We ran r2SCAN on ordered Ga0.5Al0.5As (space group P3m1, no. 156) and found that its lattice constant a is 4.000 angstrom and its c-axis lattice parameter is 19.76 angstrom.
When Ga3AlSb2As2 (space group Pmm2, no. 25) is calculated with r2SCAN, the lattice constant a is 4.187 angstrom, the unit cell dimension b is 8.373 angstrom and the c-axis lattice parameter is 11.78 angstrom.
We ran PBEsol on magnesium metagermanate (MgGeO3) (space group C2/m, no. 12) and found that its lattice constant a is 11.06 angstrom, its unit cell dimension b is 2.949 angstrom and its c-axis lattice parameter is 6.463 angstrom.
We ran r2SCAN on ordered CdS0.75Se0.25 (space group P3m1, no. 156) and found that its lattice constant a is 4.207 angstrom, its c-axis lattice parameter is 13.72 angstrom, its crystal density is 4.933 g cm⁻³, its mean nearest-neighbour distance is 2.560 angstrom and its mean bond length at the Se site for 4-fold coordination is 2.632 angstrom.